Calculated properties

According to r2SCAN+rVV10, C₂₀H₂₂B₂N₂O₁₄ [#2] has an elastic constant C44 of 10.8 GPa, an elastic constant C55 of 16.3 GPa, an elastic constant C66 of 7.2 GPa, an elastic constant C14 of -2.0 GPa, an elastic constant C15 of 4.5 GPa and an elastic constant C16 of -0.3 GPa. According to r2SCAN, Zr₄Nb₂C₃As₃ [#15] has an average Zr Bader charge of 1.79 e, an average Nb Bader charge of 1.50 e, an average C Bader charge of -2.05 e and an average As Bader charge of -1.34 e. At the r2SCAN+U level, MgCo₃FeO₈ [#12] shows a B_0 of 118 GPa. At the r2SCAN level, LaMnNi2 [R-3m] shows an electric field gradient (EFG) V_zz at lanthanum nuclei of -9.09 ×10²¹ V/m², a La quadrupolar asymmetry parameter η_Q of 0.15, a magnitude of e²qQ/h at the La site of 45.3 MHz, a highest La NQR frequency of 9.68 MHz, an electric field gradient (EFG) V_zz at manganese nuclei of 8.38 ×10²¹ V/m² and a Mn quadrupolar asymmetry parameter η_Q of 0.04.